Computed values

At the r2SCAN+rVV10 level, tetragonal barium peroxide (001) deposited on matlockite-type lead fluorobromide (001) shows a work of separation of 0.282 J/m², a shortest distance across of 3.04 Å and an interface dipole of -0.127 eV.
According to r2SCAN+rVV10, orthorhombic ruthenium diarsenide (010) deposited on cubic gallium arsenide (110) has a work of separation of 1.53 J/m², a shortest distance across of 2.48 Å and an interface dipole of -0.0646 eV.
At the r2SCAN+rVV10 with HSE06 band edges level, the hexagonal zirconium(10-10)/tetragonal cesium azide (101) contact (remark: this method failed a lab check: a barrier's change between two metals on one substrate) shows an electron barrier of 0.950 eV and a hole barrier of 4.45 eV.
According to r2SCAN+rVV10 with HSE06 band edges, tetragonal strontium peroxide (001)/tetragonal germanium dioxide (100) has a valence offset (film less substrate) of 2.98 eV and a conduction offset (film less substrate) of 3.94 eV.
At the r2SCAN+rVV10 level, 413 MAX phase AlTi4N3(0001) deposited on polar orthorhombic zirconia(210) shows a shortest distance across of 2.10 Å and an interface dipole of 1.82 eV.
At the r2SCAN+rVV10 with HSE06 band edges level, Pnma Cs2S(001) on Pnma CaSnO3(010) shows a valence offset (film less substrate) of 2.05 eV and a conduction offset (film less substrate) of 1.06 eV.
At the DFT (r2SCAN) level, the amorphous alumina/Pt3Ir interface (remark: a learned potential made the glass; this method failed a lab check: effective work function on HfO₂) shows an effective work function of 5.33 eV.
According to r2SCAN+rVV10 with HSE06 band edges, rhombohedral RbErO2(0001)/cubic spinel zinc thioaluminate (111) (remark: 4f levels left out) has a valence offset (film less substrate) of -1.43 eV and a conduction offset (film less substrate) of 0.247 eV.
At the r2SCAN+rVV10 level, P-1 HfZrO4(001) [baddeleyite (001)] on Fd-3m Ca2Ta2O7(100) shows a shortest distance across of 2.09 Å and an interface dipole of -0.648 eV.
At the r2SCAN+rVV10 with HSE06 band edges level, layered perovskite Ca3Ti2O7(100)/cubic germanium(100) shows a valence offset (film less substrate) of -3.85 eV and a conduction offset (film less substrate) of -0.489 eV.
According to r2SCAN+rVV10, trigonal platinum diselenide (0001) deposited on hexagonal manganese arsenide (10-10), fit 2 has a work of separation of 0.398 J/m², a shortest distance across of 2.64 Å and a contact potential of 0.0331 eV.
According to r2SCAN+rVV10 with HSE06 band edges, orthorhombic silicon diselenide (010)/rhombohedral RbDyO2(0001) (remark: 4f levels left out) has a valence offset (film less substrate) of -1.80 eV and a conduction offset (film less substrate) of -4.18 eV.